Computed values

mBJ gives Hg2Cd2S3Se [P3m1, no. 156] a mean electron mass of 0.16 electron masses.
r2SCAN gives SrAgSBr [P4/nmm, no. 129] a mean electron mass of 0.35 electron masses.
r2SCAN gives SnLa2TiO6 [R-3, no. 148] an energy of formation of -3.06 eV per atom.
PBEsol predicts that La2YLuO6 [P3m1, no. 156] ((0001) plane strained biaxially by -2%) (remark: doubtful) has a hole mass (harmonic mean over directions) of 1.504 m_e.
PET-OMAD-S (machine-learned potential) gives Hf2CN [C2, no. 5] ((001) plane strained biaxially by +1.5%) an energy relative to the unstrained cell of 7.725 meV/atom and a mean in-plane stress, positive in tension of 6.892 GPa.
r2SCAN gives HgZnAl6 [P4/mmm] an energy of formation of 0.12 eV per atom.
optB88-vdW predicts that In3Ga2As5 [I-4m2, no. 119] ((100) plane strained biaxially by -0.5%) has a volume of 27.4 Å³ per atom.
PBEsol predicts that InAlO3 [R3, no. 146] ((0001) plane strained biaxially by -0.5%) has a strain normal to the (0001) plane of 0.332 %.
PBEsol gives TiNi2In [Fm-3m] (-0.75% biaxial strain in the (001) plane) a density of states within about 0.2 eV of the Fermi level of 0.861 states/eV per atom, a mean Fermi velocity of 2.800 10⁵ m/s, an energy relative to the unstrained cell of 0.633 meV/atom and a mean in-plane stress, positive in tension of -1.016 GPa.
PBEsol predicts that PtNiSi [F-43m, no. 216] has a volume of 14.3 Å³ per atom.
GFN1-xTB (tight binding) predicts that NbMoS4 [Pmma, no. 51] (P = 2 GPa) has a density of states within about 0.4 eV of the Fermi level of 0.565 states/eV per atom.
PBEsol predicts that Cs2AgSbF6 [Fm-3m] (remark: without LO-TO splitting) has a top optical phonon of 434 cm⁻¹.